First-principles data

## Ge(110), with one H on each top Ge atom, after adsorbing 1.5 H per nm², removal of one surface atom as GeH4(g), 1.36 nm² cell
r2SCAN+rVV10 results
remark: not checked against measurements; a rebuilt layer, which a real surface needn't reach; an upper bound
removal energy (at the easiest site found, with any ligands taken from the surface): 2.24 eV

## N-adsorbed W(110) (θ = 14.2 N/nm², initially adsorbate-free surface), removal of one surface atom as W(g), 0.85 nm² cell
rev-vdW-DF2//r2SCAN+rVV10 results
remark: not checked against measurements; a rebuilt layer, which a real surface needn't reach; an upper bound
removal energy (at the easiest site found, with any ligands taken from the surface): 9.74 eV